Computed values

* O vacancy near the o-Hf0.5Zr0.5O2(100)/a-Al2O3 interface, 0.1 Å into the orthorhombic Hf0.5Zr0.5O2 from interface 2, at a site bonded to 1 Al + 1 Hf + 1 Zr: TASK (remark: one site in one model; the same calculation in HSE06 missed its lab check) trap energy above the o-Hf0.5Zr0.5O2 valence band maximum, +2/0 transition 3.82 eV
* an O vacancy with added H near the interface of orthorhombic Hf0.5Zr0.5O2(100) on amorphous SiO2, 5.7 Å into the amorphous SiO2 from interface 1: HISS (remark: one site in one model; a metastable level in HSE06; the passivant doesn't stay bonded at the defect; its depth differs with its charge; the same calculation in HSE06 missed its lab check) trap energy above the o-Hf0.5Zr0.5O2 valence band maximum, +2/+1 transition 1.62 eV